optB88-vdW gives a neutral Te interstitial in MoReS2Te2 in Imm2 (24-atom cell, from the pure elements) (remark: doubtful: it includes the strain energy of another functional's geometry) a formation energy of 4.2 eV.
GGA-PBE predicts that a neutral vacancy on the Hf sublattice (5-fold site) in tetragonal Hf4CN2 in I4/mmm, #139 (supercell size: 35 atoms, reference: pure elements) (remark: doubtful: it includes the strain energy of another functional's geometry) has a formation energy of 4.1 eV.
GGA-PBEsol gives neutral As on the Ga site (site 2 of 2) in rhombohedral AlGa2In2As5 in R3m, #160 (supercell size: 40 atoms, reference: pure elements) (remark: doubtful) a formation energy of 1.7 eV.
GGA-PBE predicts that the (001) surface of Mg2ZnO3 in Immm (18.1 Å film) has a calculated Eg (direct) of 1.495 eV.
r2SCAN meta-GGA gives the (100) surface of Ga5P3As2 in I-4m2 (7.9 Å film) an E_vac − E_VBM of 5.4 eV.
rigid-ion Morse (force field) predicts that monoclinic Zr2TiSiO8 in C2/m, #12 has a Debye temperature from elastic constants of 747.4 K.
revPBE predicts that the (010) facet of orthorhombic PdPtGeSi in Pmc21, #26 (18.3-Å-thick slab) (remark: doubtful: it includes the strain energy of another functional's geometry) has a surface energy σ of 1.2 J m⁻².
PBE+D3(BJ) gives a sheet of SnZnSe2 in R3m (3 layers) (remark: doubtful) an E_vac − E_VBM of 4.0 eV.